Computed values

Calculations on Sr$_{3}$Pt (space group Cmcm, No. 63) with r2SCAN+rVV10 yield a theoretical E$_{g}$ (with SOC) of 0.00 eV.

With HSE06, we obtain for a random solid solution of MgSe$_{0.244}$Te$_{0.756}$ (space group F$\bar{4}$3m, No. 216) a theoretical E$_{g}$ (with SOC) of 2.92 eV and a theoretical band gap bowing parameter of 1.49 eV.